DFT results

- NbYO$_{4}$ in P2/c, (0 0 1) surface plane, 7.9 Å film: WC (remark: doubtful: it includes the strain energy of another functional's geometry) γ$_{surf}$ 0.98 J/m2
- NiCu$_{11}$Co$_{2}$Pt$_{2}$ in I4/mmm: PET-OMat-S (machine-learned potential) bulk modulus 165 GPa
- Mn2GaAlSn2 in P4mm, neutral Sn-on-Ga antisite, 24-atom cell: DFT (PBEsol) density of states within about 0.4 eV of the Fermi energy 0.646 states/eV per atom, spin polarisation near the Fermi level -21.23 %, maximum spin magnetic moment on a single atom 2.095 Bohr magnetons
- hexagonal close-packed Na: r2SCAN meta-GGA density of states within about 0.4 eV of the Fermi energy 0.460 states/eV per atom
- PtNa$_{2}$O$_{2}$ in Immm, neutral Pt$_\text{i}$ center, under -1.2% of biaxial strain in the (001) plane, 35-atom cell, from the pure elements: DFT (PBE) formation energy 4.01 eV
- La2Zn6Ge3 in P-62m: LAK (remark: doubtful: it includes the strain energy of another functional's geometry) formation energy per atom -0.47 eV atom⁻¹
- SnGe2SeTe2 in P3m1, (11-20) surface, 4.2 Å film: HSE06@PBE calculated band gap 1.26 eV
- wurtzite MgTe, (10$\bar{1}$0) surface plane, 16.0 Å film: PBE+D3(BJ) ionization energy 5.82 eV
- BiSb$_{3}$Te$_{6}$ in Cm, neutral V$_\text{Sb}$ center (site 2 of 3), 30-atom cell, from the pure elements: DFT (PBE) formation energy 1.27 eV
- ordered Si$_{0.5}$Sn$_{0.5}$ in P3m1, neutral Sn$_\text{i}$ center, 36-atom cell, Si-rich: DFT (PBE) (remark: doubtful) formation energy 2.09 eV
- zinc-blende InP in F-43m, (110) surface, 10.4 Å film: WC calculated smallest direct gap 1.107 eV; vs observed: bulk InP (sphalerite, F-43m): band gap = 1.35 eV (at Γ)
- Al$_{4}$Pt$_{3}$ in C2/m: DFT (PBE) formation energy per atom -0.76 eV atom⁻¹
- LuYB$_{4}$C$_{4}$ in P4/m: r2SCAN meta-GGA crystallographic density D$_{x}$ 5.926 g/cm³, average distance from each atom to its closest neighbor 1.743 Å, cell length a 5.318 Å, unit cell dimension c 3.519 Å, mean interatomic distance between yttrium and its 16 nearest neighbouring atoms 2.690 Å, mean interatomic distance between lutetium and its 16 nearest neighbouring atoms 2.682 Å
- NiCoSi$_{2}$ in Pmc2$_{1}$: DFT (PBEsol) V/N 11.6 A^3/atom
- CoW$_{2}$B$_{2}$ in Immm, (1 0 0) surface plane, 9.5 Å film: DFT (PBE) density of states within about 0.2 eV of the Fermi energy 0.465 states/eV per atom
- Bi, (0001) film, about 8 Å thick, with Sn for the outermost Bi: PBE+D3(BJ)+SOC density of states within about 0.2 eV of the Fermi energy 0.714 states/eV per atom